First-principles data

[r2SCAN meta-GGA] Zr8BC7 [Fm-3m], non-spin-polarized: volumetric mass density = 6.46 g cm⁻³, cohesive energy (E_coh) = 7.48 eV atom⁻¹, N(EF) = 0.182 per eV per atom
[r2SCAN meta-GGA] GaFe3B [C2/m]: volumetric mass density = 7.47 g cm⁻³, E_hull (compound itself excluded from the hull) = 84 meV per atom, cohesive energy (E_coh) = 4.71 eV atom⁻¹, N(EF) = 0.37 per eV per atom
[r2SCAN+rVV10] 2H-GaAgO2: volumetric mass density = 7.35 g cm⁻³, E_hull (compound itself excluded from the hull) = -67 meV per atom, cohesive energy (E_coh) = 4.44 eV atom⁻¹
[r2SCAN meta-GGA] Sn3Ce [Pm-3m]: volumetric mass density = 7.75 g cm⁻³, E_hull (compound itself excluded from the hull) = -7 meV per atom, cohesive energy (E_coh) = 3.97 eV atom⁻¹, N(EF) = 0.76 per eV per atom
[r2SCAN+rVV10] Nb2CS2 [R-3m]: volumetric mass density = 5.44 g cm⁻³, E_hull (compound itself excluded from the hull) = 36 meV per atom, cohesive energy (E_coh) = 6.53 eV atom⁻¹, N(EF) = 0.31 per eV per atom
[r2SCAN+rVV10] Sn5Te7 [C2/m]: volumetric mass density = 6.34 g cm⁻³, E_hull (compound itself excluded from the hull) = 42 meV per atom, cohesive energy (E_coh) = 3.11 eV atom⁻¹, N(EF) = 0.36 per eV per atom
[r2SCAN meta-GGA] PbSc2N [P63/mmc]: volumetric mass density = 7.39 g cm⁻³, E_hull (compound itself excluded from the hull) = 17 meV per atom, cohesive energy (E_coh) = 5.25 eV atom⁻¹, N(EF) = 0.30 per eV per atom
[r2SCAN+rVV10] Sn16Zn15TcSb16P16 [P1]: volumetric mass density = 5.35 g cm⁻³, E_hull (compound itself excluded from the hull) = 63 meV per atom, cohesive energy (E_coh) = 3.07 eV atom⁻¹, N(EF) = 0.00 per eV per atom
[r2SCAN meta-GGA] NbTi3P3 [Pm-3m]: volumetric mass density = 4.55 g cm⁻³, cohesive energy (E_coh) = 5.10 eV atom⁻¹, N(EF) = 0.80 per eV per atom
[r2SCAN meta-GGA] Be7OsGe8As16 [P1]: volumetric mass density = 5.23 g cm⁻³, E_hull (compound itself excluded from the hull) = 85 meV per atom, cohesive energy (E_coh) = 3.63 eV atom⁻¹
[r2SCAN meta-GGA] Cu2Ni5V [I4/mmm]: volumetric mass density = 9.00 g cm⁻³, E_hull (compound itself excluded from the hull) = 21 meV per atom, cohesive energy (E_coh) = 4.56 eV atom⁻¹, N(EF) = 0.52 per eV per atom
[r2SCAN meta-GGA] Ta11GaSi24 [C2]: volumetric mass density = 8.73 g cm⁻³, cohesive energy (E_coh) = 5.96 eV atom⁻¹, N(EF) = 0.288 per eV per atom
[r2SCAN meta-GGA] Ir3Fe4 [C2/m]: volumetric mass density = 14.35 g cm⁻³, E_hull (compound itself excluded from the hull) = 118 meV per atom, cohesive energy (E_coh) = 5.79 eV atom⁻¹, N(EF) = 0.77 per eV per atom
[r2SCAN meta-GGA] Mo3N2 [C2/m]: volumetric mass density = 9.38 g cm⁻³, E_hull (compound itself excluded from the hull) = 39 meV per atom, cohesive energy (E_coh) = 5.69 eV atom⁻¹, N(EF) = 0.22 per eV per atom
[r2SCAN+rVV10] Sn8ZrPb7Te16 [C2/m]: volumetric mass density = 7.23 g cm⁻³, E_hull (compound itself excluded from the hull) = 63 meV per atom, cohesive energy (E_coh) = 3.36 eV atom⁻¹, N(EF) = 0.33 per eV per atom
[r2SCAN+rVV10] Ga8SbAs7 [F-43m]: volumetric mass density = 5.38 g cm⁻³, E_hull (compound itself excluded from the hull) = 19 meV per atom, cohesive energy (E_coh) = 3.42 eV atom⁻¹
[r2SCAN meta-GGA] ScNiSi [Pnma]: volumetric mass density = 4.95 g cm⁻³, E_hull (compound itself excluded from the hull) = -45 meV per atom, cohesive energy (E_coh) = 5.36 eV atom⁻¹, N(EF) = 0.43 per eV per atom
[r2SCAN meta-GGA] ScLaSi [I4/mmm]: volumetric mass density = 4.57 g cm⁻³, E_hull (compound itself excluded from the hull) = -27 meV per atom, cohesive energy (E_coh) = 4.91 eV atom⁻¹, N(EF) = 0.55 per eV per atom
[r2SCAN meta-GGA] Ti3N2 [R-3c]: volumetric mass density = 5.12 g cm⁻³, E_hull (compound itself excluded from the hull) = 55 meV per atom, cohesive energy (E_coh) = 6.35 eV atom⁻¹, N(EF) = 0.39 per eV per atom
[r2SCAN+rVV10] HoVO3 [Pnma]: volumetric mass density = 7.95 g cm⁻³, E_hull (compound itself excluded from the hull) = -52 meV per atom
[r2SCAN+rVV10] Bi3B5O12 [Pnma]: volumetric mass density = 6.25 g cm⁻³, E_hull (compound itself excluded from the hull) = 16 meV per atom, cohesive energy (E_coh) = 5.86 eV atom⁻¹
[r2SCAN meta-GGA] HgRu47Co16 [Cm]: volumetric mass density = 11.88 g cm⁻³, E_hull (compound itself excluded from the hull) = 157 meV per atom, cohesive energy (E_coh) = 5.66 eV atom⁻¹, N(EF) = 0.95 per eV per atom
[r2SCAN+rVV10] Ta3BiO9 [P21/m]: volumetric mass density = 8.98 g cm⁻³, E_hull (compound itself excluded from the hull) = 11 meV per atom, cohesive energy (E_coh) = 6.92 eV atom⁻¹
[r2SCAN meta-GGA] Fe2Mn5 [C2/c]: volumetric mass density = 6.88 g cm⁻³, E_hull (compound itself excluded from the hull) = 81 meV per atom, cohesive energy (E_coh) = 3.56 eV atom⁻¹, N(EF) = 0.54 per eV per atom